Computed values

Q: What does ωB97M-V/C-PCM//B3LYP-D4 give for the aqueous cleavage of the Si-Si bond of SiH2(SiH3)-SiH3 (a cluster model of silicon) by OH⁻ (4 further explicit waters, etchant at 1 mol/L, associative path) (remark: this method missed its lab check)?
A: The Gibbs free energy barrier at 25 °C (largest rise from the reactants or any preceding minimum) is 48.7 kJ mol⁻¹ and the log10 of the Eyring rate constant per bond (s⁻¹) at 25 °C and 1 M etchant is 4.3.

Task: estimate the r2SCAN+rVV10 result for the band of the antisymmetric deformation of CH3 bonded to three Mo (the higher in wavenumber of 2 such; one mode per cell) at the reacting site after the step OMe* → O* + CH3* (earlier: OMe is adsorbed alone) on Mo(110) (clean) (1.1 nm² cell) (remark: not checked against measurements; the product may have lower forms).
Answer: IR intensity per cell with the field normal to the surface 0.0 km/mol

Task: estimate the r2SCAN+rVV10 result for wurtzite ZnS with Mg on 25% of the cation sites (stress-free, one quasi-random Zn36Mg12S48 cell) (remark: not checked against measurements).
Answer: piezoelectrically stiffened longitudinal sound velocity along the c axis 6.14 km/s

Q: What does HSE06 give for hydrogen in an interstitial position paired with substitutional carbon on the boron site (H_i–C_B) in c-BN (charge +1, spin 1/2, about C3v symmetry, nucleus: N with 1 H at 1.04 Å and 3 B at 1.53 Å, 2.31 Å from the atom with the most spin)?
A: The smallest-magnitude principal value of the ¹⁴N hyperfine tensor is 22.1 MHz, the nitrogen-14 hyperfine interaction tensor eigenvalue with the middle absolute value is 22.1 MHz, the largest-magnitude principal value of the ¹⁴N hyperfine tensor is 64.3 MHz and the core contribution to A_iso(¹⁴N) is -13.7 MHz.

Task: estimate the scalar-relativistic ωB97M-V result for an isolated Lu⁰–Hg⁰ atom pair (lowest electronic state found, head-on collision, by centre-of-mass energy) (remark: not checked against measurements).
Answer: r_min(E = 1000 eV) 0.769 Å and r_min(E = 3000 eV) 0.583 Å

Task: estimate the rev-vdW-DF2 result for the reaction Ru(Me-amd)* + H* → Ru* + HMe-amd* on Al/Ru-terminated RuAl(110) (HMe-amd: N,N'-dimethylacetamidine, Me-amd: N,N'-dimethylacetamidinate) (remark: this method missed its lab check; the saddle is only one stage's, and another may be higher; DFT didn't follow the whole path).
Answer: activation barrier from reactants adsorbed at infinite separation 1.81 eV

Q: What does RPBE//rev-vdW-DF2 give for rhodium acetylacetonate Rh(acac)3 on rhodium (211) precovered with boron at 11.2 atoms/nm² (1.78 nm² cell, acac: acetylacetonate) (remark: the same calculation in rev-vdW-DF2 missed its lab check on clean surfaces; the surface itself rearranges)?
A: The adsorption energy E_ads (negative = bound) is 0.70 eV.

Task: estimate the result of a mean-field microkinetic model on rev-vdW-DF2 (worse than guessing on published processes) for thermal atomic layer deposition of MoSi2 from MoF5 followed by SiH2I2 on the Mo/Si-terminated (110) surface of tetragonal MoSi2 (doses: 10 Pa for 2 s then 100 Pa for 10 s, with 5 s purges) (remark: this model missed its lab check; growth from the precursor alone may be false; some by-products' volatility is assumed; by-products leave only because the model's crowding weakens their binding; self-limited growth; the amount may depend on the film's assumed reach).
Answer: net areal density of Mo atoms added per cycle at 200 °C 3.8 atoms/nm², net areal density of Si atoms added per cycle at 200 °C 7.7 atoms/nm², net areal density of Mo atoms added per cycle at 300 °C 5.1 atoms/nm², net areal density of Si atoms added per cycle at 300 °C 10 atoms/nm², net areal density of Mo atoms added per cycle at 400 °C 12 atoms/nm² and net areal density of Si atoms added per cycle at 400 °C 23 atoms/nm²